tetragonal CoRh$_{2}$Zn (No. 123), transition: Curie; PBE linear response, Monte Carlo; linear-response Curie temperature T$_{C}$ 471 K
monoclinic RbMnF$_{4}$ (No. 15), transition: Curie; PBE+U linear response, Monte Carlo; linear-response Curie temperature T$_{C}$ 40 K
MnNiGe (P4/nmm), transition: Curie; PBE linear response, Monte Carlo; linear-response Curie temperature T$_{C}$ 806 K
ilmenite-type NiMnO3 (R-3), transition: Curie; PBE+U linear response, Monte Carlo; linear-response Curie temperature T$_{C}$ 209 K [expt.: Curie temperature = 164 °C (ilmenite)]
L10 FeNi (No. 123), transition: Curie; PBE linear response, Monte Carlo; linear-response Curie temperature T$_{C}$ 1126 K [expt.: FeNi (Fm-3m): Curie temperature = 480 °C, or 753 K]
rhombohedral Mn$_{3}$Fe$_{3}$O$_{8}$ (No. 166), transition: Curie; r²SCAN linear response, Monte Carlo; linear-response Curie temperature T$_{C}$ 801 K
monoclinic Sr$_{5}$Mn$_{3}$As$_{2}$F$_{10}$ (No. 8), transition: Curie; PBE+U linear response, Monte Carlo; linear-response Curie temperature T$_{C}$ 240 K
tetragonal CaCo$_{2}$As$_{2}$ (No. 139), transition: Curie; PBE linear response, Monte Carlo; linear-response Curie temperature T$_{C}$ 185 K
Fe8As (R-3), transition: Curie; r²SCAN linear response, Monte Carlo; linear-response Curie temperature T$_{C}$ 1548 K
B2 MnNi, transition: Curie; r²SCAN linear response, Monte Carlo; linear-response Curie temperature T$_{C}$ 1025 K
CuCr5S8 (I-4m2); r²SCAN linear response, Monte Carlo; linear-response Curie temperature T$_{C}$ 516 K
ThMnCuGe2 (P42/mmc), transition: Curie; PBE linear response, Monte Carlo; linear-response Curie temperature T$_{C}$ 552 K